{"formula": "NiBe3", "sg": "Pm-3m", "xc": "r²SCAN", "total magnetic moment per atom [μ_B/atom]": 0.0}
{"formula": "La8RuTa7O31N", "sg": "P1", "case": "(100)-oriented surface", "xc": "r²SCAN", "E_surf [J/m²]": 1.1}
{"formula": "ordered MgTe0.25Se0.75", "sg": "P4/nmm", "xc": "r2SCAN+rVV10", "bulk modulus [GPa]": 60}
{"formula": "m-Ni4B3", "xc": "r²SCAN", "mass density [g/cm^3]": 7.60, "E_compound − E_competing phases [meV per atom]": -16, "cohesive energy per atom [eV per atom]": 5.59, "DOS(EF) [per eV per atom]": 0.39, "experiment": "density = 7.43 g/cm³ (monoclinic, theoretical density from lattice)"}
{"formula": "Li3Ca3Pr3Mg17Zn3", "sg": "R3m", "xc": "r²SCAN", "remark": "4f moments left out; the magnetic order is undecided", "total magnetic moment per atom [μ_B/atom]": 0.0}
{"formula": "V4WSi3", "sg": "I4/mcm", "xc": "r²SCAN", "enthalpy of formation [eV per atom]": -0.5}
{"formula": "Mg2SnO4", "sg": "R-3m", "case": "no spin", "xc": "r2SCAN+rVV10", "enthalpy of formation [eV per atom]": -2.4}
{"formula": "HfTa2Nb2W12Os2", "sg": "C2/m", "xc": "r²SCAN", "shear modulus G [GPa]": 137, "Young's modulus [GPa]": 354}
{"formula": "Cu3Pb", "sg": "P4/nmm", "xc": "r²SCAN", "total magnetic moment per atom [μ_B/atom]": 0.0}
{"formula": "ordered Sn0.1Si0.9", "sg": "P2/c", "case": "(011)-oriented surface", "xc": "r²SCAN", "E_surf [J/m²]": 1.4}
{"formula": "AlW2O6", "sg": "P-1", "xc": "r²SCAN", "mass density [g/cm^3]": 8.76, "E_compound − E_competing phases [meV per atom]": 48, "cohesive energy per atom [eV per atom]": 6.52, "DOS(EF) [per eV per atom]": 0.20}
{"formula": "Nd3Si6N11", "sg": "P4bm", "xc": "r²SCAN", "remark": "4f moments left out", "total magnetic moment per atom [μ_B/atom]": 0.0}
{"formula": "ZrSiO", "sg": "Cmcm", "xc": "r²SCAN", "enthalpy of formation [eV per atom]": -1.9}
{"formula": "Ti3Mo2SiC4", "sg": "P63/mmc", "xc": "r²SCAN", "enthalpy of formation [eV per atom]": -0.7}
{"formula": "Cs2RbTeF", "sg": "Imma", "case": "(001) surface, another cut", "xc": "r²SCAN", "remark": "may be polar", "E_surf [J/m²]": 0.5}
{"formula": "Ti4Ge2N3", "sg": "P-3m1", "xc": "r²SCAN", "mass density [g/cm^3]": 5.94, "E_compound − E_competing phases [meV per atom]": 87, "cohesive energy per atom [eV per atom]": 5.90, "DOS(EF) [per eV per atom]": 0.32}
{"formula": "Ba2Cu2O3", "sg": "C2/m", "xc": "HSE06", "calculated min. direct gap [eV]": 3.63}
{"formula": "CaV3Sb4", "sg": "Fmmm", "xc": "r²SCAN", "shear modulus G [GPa]": 46, "Young's modulus [GPa]": 108}
{"formula": "Tl2Ge7S8", "sg": "P21/c", "xc": "vdW-DF3-opt2", "enthalpy of formation [eV per atom]": -0.3}
{"formula": "CoNi2Ge4", "sg": "C2/m", "xc": "r²SCAN", "mass density [g/cm^3]": 7.90, "E_compound − E_competing phases [meV per atom]": 58, "cohesive energy per atom [eV per atom]": 4.34, "DOS(EF) [per eV per atom]": 0.46}
{"formula": "CsTaWO5F2", "sg": "P1", "xc": "r2SCAN+rVV10", "enthalpy of formation [eV per atom]": -2.9}
{"formula": "AgMoO2(AsO4)", "sg": "Pna21", "xc": "HSE06", "calculated band gap Eg [eV]": 3.3}
{"formula": "Lu3Ga5O12", "sg": "Ia-3d", "xc": "r²SCAN", "enthalpy of formation [eV per atom]": -2.8}
{"formula": "Ti4Os5Ge", "sg": "P21/m", "case": "(30-1)-oriented surface", "xc": "r²SCAN", "E_surf [J/m²]": 2.9}